First-principles data

Task: estimate the transition-state theory on HSE06-D3(BJ)//r2SCAN+rVV10 result for the reaction OH* + nPrCOOH → C4H7O2* + H2O (nPrCOOH = butanoic acid) on non-crystalline Al2O3 with 7.2 surface OH groups per square nanometer (A = 1.11 nm², P = 10 Pa) (remark: r2SCAN+rVV10 missed its lab check on sticking probabilities; one patch of a glass that a learned potential made; other bonds change too; the slab has a lower form; with estimated vibrations).
Answer: log10 of the net rate per site in s⁻¹, ignoring competing reactions (150 °C) 4.4, log10 of the net rate per site in s⁻¹, ignoring competing reactions (250 °C) 4.4, log10 of the net rate per site in s⁻¹, ignoring competing reactions (350 °C) 4.3 and log10 of the net rate per site in s⁻¹, ignoring competing reactions (450 °C) 4.2

Q: What does transition-state theory on optB88-vdW//r2SCAN+rVV10 give for the reaction Hf(NMe2)4 → C8H23HfN4* + H* (by C-H scission; Hf(NMe2)4 = tetrakis(dimethylamido)hafnium) at a full inhibitor layer of 1-octanethiol (bound by OctSH → C8H17S* + ½ H2; 6.1 per nm²), less one molecule per cell, on clean (111) surface of copper (A = 1.48 nm², P = 10 Pa) (remark: not checked against measurements; from a constrained structure, not a true saddle; the final products' energy is unknown; with estimated vibrations)?
A: The log10 of the net rate per site in s⁻¹, ignoring competing reactions (150 °C) is -54.2, the log10 of the net rate per site in s⁻¹, ignoring competing reactions (250 °C) is -44.9 and the log10 of the net rate per site in s⁻¹, ignoring competing reactions (350 °C) is -38.5.

Task: estimate the transition-state theory on r2SCAN+rVV10 result for the reaction [C2F3O2]* + Hf(NMe2)4 → NMe2* + [C2F3O2]Hf(NMe2)3* (Hf(NMe2)4 = tetrakis(dimethylamido)hafnium) at a full inhibitor layer of CF3COOH (bound by CF3COOH → C2O2F3* + ½ H2; 6.3 per nm²) on clean (0001) surface of ruthenium (A = 1.57 nm², P = 10 Pa) (remark: not checked against measurements; from a constrained structure, not a true saddle; its electronic state is in doubt; the adsorbed precursor is ionized, so this holds only at about one per cell; the final products' energy is unknown; with estimated vibrations).
Answer: log10 of the net rate per site in s⁻¹, ignoring competing reactions (150 °C) -62.8, log10 of the net rate per site in s⁻¹, ignoring competing reactions (250 °C) -52.1 and log10 of the net rate per site in s⁻¹, ignoring competing reactions (350 °C) -44.8

Task: estimate the transition-state theory on ωB97M-V//r2SCAN+rVV10 result for the reaction [C4H9O3P]H* + MoO2Cl2 → [C4H9O3P]MoO2Cl* + HCl at a full inhibitor layer of butylphosphonic acid (bound by BuPO3H2 + OH* → PC4H10O3* + H2O; 3.4 per nm²) on non-crystalline SiO2 with 4.1 surface OH groups per square nanometer (A = 1.45 nm², P = 10 Pa) (remark: not checked against measurements; a chelated product may be lower; one patch of a glass that a learned potential made; the slab has a lower form; with estimated vibrations).
Answer: log10 of the net rate per site in s⁻¹, ignoring competing reactions (250 °C) 3.8, log10 of the net rate per site in s⁻¹, ignoring competing reactions (400 °C) 3.0 and log10 of the net rate per site in s⁻¹, ignoring competing reactions (550 °C) 2.4

Task: estimate the transition-state theory on rev-vdW-DF2//r2SCAN+rVV10 result for the reaction [CH2O3S]H* + RuO4 → [CH2O3S]ORuO2(OH)* at a full inhibitor layer of methanesulfonic acid (bound by MeSO3H + NH2* → CH3SO3* + NH3; 3.4 per nm²) on amorphous Si3N4 with 4.3 NH2 and 4.3 NH per nm² (1.16 nm² cell, gas at 10 Pa) (remark: not checked against measurements; an unconfirmed saddle; its edge-sharing tetrahedra may be unusually reactive; one patch of a glass that a learned potential made; the slab has a lower form; with estimated vibrations).
Answer: log10 of the net rate per site in s⁻¹, ignoring competing reactions (150 °C) -14.5, log10 of the net rate per site in s⁻¹, ignoring competing reactions (250 °C) -11.8 and log10 of the net rate per site in s⁻¹, ignoring competing reactions (350 °C) -9.9

Task: estimate the transition-state theory on r2SCAN+rVV10 result for the reaction [I]* + HfCl4 → Cl* + [I]HfCl3* at a full inhibitor layer of iodoethane (bound by EtI → C2H4* + I* + ½ H2; 2.7 per nm²), less one molecule per cell, on bare W(110) (1.48 nm² cell, gas at 10 Pa) (remark: not checked against measurements; the product can fall back, so it assumes a further step that takes 1 s; the reference layer relaxed to a lower form; with estimated vibrations).
Answer: log10 of the net rate per site in s⁻¹, ignoring competing reactions (150 °C) 3.5, log10 of the net rate per site in s⁻¹, ignoring competing reactions (250 °C) 2.9 and log10 of the net rate per site in s⁻¹, ignoring competing reactions (350 °C) 2.4

Task: estimate the transition-state theory on r2SCAN+rVV10 result for the reaction [C6H6N]* + HfI4 → I* + [C6H6N]HfI3 at a full inhibitor layer of aniline (bound by aniline + OH* → C6H6N* + H2O; 4.2 per nm²), less one molecule per cell, on non-crystalline HfO2 with 6.7 surface OH groups per square nanometer (A = 1.19 nm², P = 10 Pa) (remark: not checked against measurements; from a constrained structure, not a true saddle; in the adsorbed product the ligand only bridges to the surface; one patch of a glass that a learned potential made; the constraint may raise the top; with estimated vibrations).
Answer: log10 of the net rate per site in s⁻¹, ignoring competing reactions (150 °C) -3.8, log10 of the net rate per site in s⁻¹, ignoring competing reactions (250 °C) -3.5 and log10 of the net rate per site in s⁻¹, ignoring competing reactions (350 °C) -3.2

Task: estimate the transition-state theory on optB88-vdW//r2SCAN+rVV10 result for the reaction [S]* + MoO2Cl2 → Cl* + [S]MoO2Cl* at a full inhibitor layer of hexanethiol (bound by HexSH → C6H13* + S* + ½ H2; 2.6 per nm²) on clean (110) surface of molybdenum (A = 1.54 nm², P = 10 Pa) (remark: not checked against measurements; from a constrained structure, not a true saddle; the product can fall back, so it assumes a further step that takes 1 s; with estimated vibrations).
Answer: log10 of the net rate per site in s⁻¹, ignoring competing reactions (250 °C) -2.6, log10 of the net rate per site in s⁻¹, ignoring competing reactions (400 °C) -2.0 and log10 of the net rate per site in s⁻¹, ignoring competing reactions (550 °C) -2.5